Formula & Space group & System & Functional & Remark & Result \\
\hline
wurtzite ZnO & P63mc & Ag on Zn's site next to a vacancy of O, charge 0, spin 1/2, about Cs symmetry, nucleus: O with 4 Zn at 1.93 to 1.99 Å, 3.13 Å from the atom with the most spin & HSE06 & this charge is never the stable one & spin-up minus spin-down p occupation in the atom's PAW sphere 0.028 electrons \\
gaseous C2H5 & - & name: ethyl radical & binary-encounter-Bethe (BEB) theory on G0W0 levels//ωB97X-D3(BJ) & not checked against measurements & electron-impact TICS at 10 eV 0.129 Å²; electron-impact TICS at 12 eV 0.317 Å²; electron-impact TICS at 15 eV 0.760 Å²; electron-impact TICS at 20 eV 2.12 Å²; electron-impact TICS at 30 eV 4.19 Å²; electron-impact TICS at 50 eV 5.83 Å² \\
amorphous ternary oxide containing indium and gallium in a mole ratio of 2 to 1 & - & In atom (bonded to 6 O; 3.36 Å from the defect) at an O vacancy (charge +2; the missing O was bonded to 2 In and 1 Ga; nearest metals Ga at 2.6 Å, In at 2.6 Å, In at 2.8 Å, In at 3.2 Å and In at 3.4 Å) & r2SCAN & such values missed their lab check, which had only other elements; a learned potential made the glass; includes a lasting rearrangement of the glass & quadrupole coupling constant C_Q of ¹¹⁵In -256 MHz; quadrupolar asymmetry parameter η$_{Q}$ 0.81 \\
bare Ru(0001) & - & surface Ru atom (bonded to H and 9 Ru, and to C of the adsorbate; level with the adsorbate-free surface's top heavy atom; one of 2 alike) beside intact adsorbed Hf(MeCp)2Me(OMe), coverage 0.63 per nm² & r2SCAN on r2SCAN+rVV10 geometries & partly dissociated, with a bond stretched by over 18%; at best metastable, as a reacted form is lower & atoms-in-molecules (AIM) charge on Ru in the ground state 0.01 e; final-state partial charge on Ru from Bader analysis, including the charge of the core hole -0.26 e; spread of the Ru 3d5/2 initial-state shifts across like atoms (highest minus lowest) 0.10 eV \\